{"formula": "polar orthorhombic (Pca21) ZrO2 with Al on 6.25% of the cation sites and compensating vacancies on 1.56% of the O sites", "case": "(111) film biaxially strained by 0%, one Zr30Al2O63 SQS, P reversal in 32 f.u., lowest path found, path unconstrained", "xc": "r²SCAN", "remark": "not checked against measurements", "switching barrier [meV per formula unit]": 21.3}
{"formula": "wurtzite GaN alloyed with Sc at 58.3% of the cation sites", "case": "zero external stress, single Sc28Ga20N48 SQS cell, concerted ferroelectric switching via layered hexagonal geometry", "xc": "r²SCAN", "remark": "not checked against measurements", "switching barrier [meV per formula unit]": 40.6, "energy of the reversed state relative to the start, with the dopants left in place [meV per formula unit]": 2.8}
{"formula": "polar orthorhombic (Pca21) Hf0.5Zr0.5O2 with Sb on 12.5% of the cation sites and compensating vacancies on 3.12% of the O sites", "case": "stress-free, one Hf14Zr14Sb4O62 SQS, homogeneous ferroelectric reversal, oxygen shifting across the cation planes via the Pbcm phase", "xc": "GGA-PBEsol", "remark": "not checked against measurements", "switching barrier [meV per formula unit]": 164.2, "energy of the reversed state relative to the start, with the dopants left in place [meV per formula unit]": 31.6, "spontaneous polarization (half the charge switched along c) [μC/cm²]": 74.5}
{"formula": "polar Pca2₁ phase of Hf0.5Zr0.5O2 with 12.5 cat.% Y and 12.5 cat.% Nb", "case": "unstressed, one Hf12Zr12Y4Nb4O64 SQS, uniform polarization inversion, polar → tetragonal → reversed polar", "xc": "HSE06 on r²SCAN+rVV10 geometries", "remark": "not checked against measurements", "switching barrier [meV per formula unit]": 30.4}
{"formula": "polar orthorhombic (Pca21) ZrO2 with Sr on 3.12% of the cation sites and compensating vacancies on 1.56% of the O sites", "case": "Zr31SrO63 SQS (one configuration), (111) film strained biaxially by -1%, collective polarization reversal, anions crossing the cation planes, Pbcm-mediated", "xc": "HSE06 on r²SCAN+rVV10 geometries", "remark": "not checked against measurements", "switching barrier [meV per formula unit]": 153.3}
{"formula": "Pca2₁ HfO2 with 6.25% Ti on the cation sites", "case": "(111) film, -1% biaxial strain, Hf30Ti2O64 SQS cell, homogeneous polarization switching with polar and spacer layers interchanged", "xc": "r²SCAN+rVV10", "remark": "not checked against measurements", "switching barrier [meV per formula unit]": 78.1, "energy of the reversed state relative to the start, with the dopants left in place [meV per formula unit]": 0.0, "spontaneous polarization (half the charge switched along c) [μC/cm²]": 56.8, "spontaneous polarization (normal to the film) [μC/cm²]": 33.5}
{"formula": "polar Pca2₁ phase of Hf0.5Zr0.5O2 with 12.5 cat.% La and 12.5 cat.% Ta", "case": "stress-free, one Hf12Zr12La4Ta4O64 SQS, homogeneous ferroelectric reversal, oxygen shifting across the cation planes via the Pbcm phase", "xc": "LDA", "remark": "not checked against measurements; the polar phase is strongly distorted", "switching barrier [meV per formula unit]": 122.3, "energy of the reversed state relative to the start, with the dopants left in place [meV per formula unit]": 2.2, "spontaneous polarization (half the charge switched along c) [μC/cm²]": 71.7}
{"formula": "HfO2 (Pca2₁)", "case": "(101) film, biaxial strain ε = -3%, lowest-lying unconstrained +P to −P path found, 32 f.u.", "xc": "LDA", "remark": "not checked against measurements; the path passes a structure below both polar states; the saddle is unconfirmed; its saddle is one of uniform reversal", "switching barrier [meV per formula unit]": 29.7}
{"formula": "polar orthorhombic (Pca21) ZrO2 with Y on 6.25% of the cation sites and compensating vacancies on 1.56% of the O sites", "case": "(111) film biaxially strained by -3%, one Zr30Y2O63 SQS, P reversal in 32 f.u., lowest path found, path unconstrained", "xc": "r²SCAN+rVV10", "remark": "not checked against measurements; the path passes a structure below both polar states", "switching barrier [meV per formula unit]": 15.4}
{"formula": "Pca21-phase HfO2 doped with 3.12% Gd and 3.12% Sc (cation-site basis) and containing 1.56% compensating O vacancies (O-site basis)", "case": "unstressed, a single quasi-random Hf30GdScO63 supercell, uniform P reversal in which polar and spacer layers trade places", "xc": "GGA-PBEsol", "remark": "not checked against measurements; another path to the same state is lower", "switching barrier [meV per formula unit]": 95.6}
{"formula": "wurtzite GaN alloyed with Y at 8.33% of the cation sites", "case": "(0001) film biaxially strained by +1%, one Ga44Y4N48 SQS, P reversal in 48 f.u., lowest path found, path unconstrained", "xc": "HSE06 on r²SCAN+rVV10 geometries", "remark": "not checked against measurements", "switching barrier [meV per formula unit]": 88.9}
{"formula": "Zn-Mo co-doped wurtzite AlN with 6.25% Zn and 2.08% Mo on the cation sites", "case": "zero external stress, single Al44Zn3MoN48 SQS cell, concerted ferroelectric switching via layered hexagonal geometry", "xc": "r²SCAN+rVV10", "remark": "not checked against measurements", "switching barrier [meV per formula unit]": 207.7, "energy of the reversed state relative to the start, with the dopants left in place [meV per formula unit]": -5.6, "spontaneous polarization (half the charge switched along c) [μC/cm²]": 133.3}
{"formula": "wurtzite GaN doped with 25% Sc on the cation sites, with the dopants aligned in continuous columns along the c axis", "case": "no applied stress, Ga36Sc12N48 supercell, polarization reversed uniformly by way of the layered hexagonal phase", "xc": "r²SCAN+rVV10", "remark": "not checked against measurements", "switching barrier [meV per formula unit]": 278.2, "energy of the reversed state relative to the start, with the dopants left in place [meV per formula unit]": -0.1}
{"formula": "wurtzite ZnO alloyed with Sr at 16.7% of the cation sites", "case": "zero external stress, single Zn40Sr8O48 SQS cell, concerted ferroelectric switching via layered hexagonal geometry", "xc": "r²SCAN+rVV10", "remark": "not checked against measurements", "switching barrier [meV per formula unit]": 128.6, "energy of the reversed state relative to the start, with the dopants left in place [meV per formula unit]": 6.6, "spontaneous polarization (half the charge switched along c) [μC/cm²]": 75.9}
{"formula": "wurtzite Al0.75Sc0.25N with Zr on 12.5% of the cation sites and compensating vacancies on 4.17% of the cation sites", "case": "stress-free, one quasi-random Al28Sc12Zr6N48 cell, uniform polarization reversal through the layered hexagonal structure", "xc": "GGA-PBEsol", "remark": "not checked against measurements", "switching barrier [meV per formula unit]": 50.7, "energy of the reversed state relative to the start, with the dopants left in place [meV per formula unit]": 29.8, "spontaneous polarization (half the charge switched along c) [μC/cm²]": 86.1}
{"formula": "wurtzite GaN alloyed with Gd at 8.33% of the cation sites", "case": "(0001) film biaxially strained by 0%, one Ga44Gd4N48 SQS, P reversal in 48 f.u., lowest path found, path unconstrained", "xc": "HSE06 on r²SCAN+rVV10 geometries", "remark": "not checked against measurements", "switching barrier [meV per formula unit]": 91.6}
{"formula": "Hf0.5Zr0.5O2 in the polar orthorhombic Pca2_1 structure doped with Sn at 6.25% of cation sites and containing uncompensated O vacancies at 1.56% of O sites", "case": "stress-free, one Hf15Zr15Sn2O63 SQS, homogeneous ferroelectric reversal, oxygen shifting across the cation planes via the Pbcm phase", "xc": "r²SCAN", "remark": "not checked against measurements", "switching barrier [meV per formula unit]": 152.9, "energy of the reversed state relative to the start, with the dopants left in place [meV per formula unit]": 1.9, "spontaneous polarization (half the charge switched along c) [μC/cm²]": 69.3}
{"formula": "polar orthorhombic (Pca21) HfO2 with Co on 3.12% of the cation sites and compensating vacancies on 1.56% of the O sites", "case": "stress-free, one Hf31CoO63 SQS, homogeneous ferroelectric reversal, oxygen shifting across the cation planes via the Pbcm phase", "xc": "LDA", "remark": "not checked against measurements", "switching barrier [meV per formula unit]": 155.0, "energy of the reversed state relative to the start, with the dopants left in place [meV per formula unit]": 0.0, "spontaneous polarization (half the charge switched along c) [μC/cm²]": 66.4}
{"formula": "wurtzite GaN alloyed with Sc at 20.8% of the cation sites", "case": "zero stress, one Ga38Sc10N48 SQS supercell, best unconstrained minimum-energy path found for switching 48 f.u.", "xc": "r²SCAN+rVV10", "remark": "not checked against measurements", "switching barrier [meV per formula unit]": 98.1}
{"formula": "polar orthorhombic (Pca21) Hf0.5Zr0.5O2 with Al on 6.25% of the cation sites and compensating vacancies on 1.56% of the O sites", "case": "Hf15Zr15Al2O63 SQS (one configuration), (111) film strained biaxially by -1%, collective polarization reversal, o-t-o path", "xc": "HSE06 on r²SCAN+rVV10 geometries", "remark": "not checked against measurements; the tetragonal structure is distorted", "switching barrier [meV per formula unit]": 34.3}
{"formula": "polar Pca2₁ phase of HfO2 with 6.25 cat.% Sc and 6.25 cat.% Ta", "case": "stress-free, one Hf28Sc2Ta2O64 SQS, homogeneous ferroelectric reversal, oxygen shifting across the cation planes via the Pbcm phase", "xc": "r²SCAN", "remark": "not checked against measurements", "switching barrier [meV per formula unit]": 173.8, "energy of the reversed state relative to the start, with the dopants left in place [meV per formula unit]": 0.7, "spontaneous polarization (half the charge switched along c) [μC/cm²]": 69.6}
{"formula": "silicon-doped Pca2_1 HfO2 (6.25% of cation sites) with the dopants filling neighbouring cation planes perpendicular to the polar c axis successively", "case": "unstressed, Hf30Si2O64 simulation cell, polarization switching of 32 f.u. along the lowest unconstrained path identified", "xc": "GGA-PBEsol", "remark": "not checked against measurements", "switching barrier [meV per formula unit]": 13.2}
{"formula": "cation-deficient wurtzite GaN with 2.08% of cation sites vacant to compensate Hf on 6.25% of cation sites", "case": "zero stress, one Ga44Hf3N48 SQS supercell, best unconstrained minimum-energy path found for switching 48 f.u.", "xc": "r²SCAN+rVV10", "remark": "not checked against measurements", "switching barrier [meV per formula unit]": 105.5}
{"formula": "wurtzite GaN alloyed with Sc at 16.7% of the cation sites", "case": "(0001) film, -1% biaxial strain, Ga40Sc8N48 SQS cell, homogeneous polarization switching via the h-BN-like structure", "xc": "HSE06 on r²SCAN+rVV10 geometries", "remark": "not checked against measurements", "switching barrier [meV per formula unit]": 507.4}